First-principles data

gas-phase ligand exchange CuCl + Si(CH3)3(N(CH3)2) → Cu(N(CH3)2) + SiCl(CH3)3 / ωB97X-D3(BJ) / distance between the Cu and Cl atoms of the reacting bond in the first reactant 2.08 Å / Mayer bond order of the first reactant's reacting copper–chlorine bond 0.94 / Hirshfeld charge of Cu in the first reactant 0.42 e / r(Si-N) for the reacting bond of reactant 2 1.74 Å / second-reactant Mayer bond order for the Si–N bond that undergoes reaction 1.07 / Si Hirshfeld charge (reactant 2) 0.41 e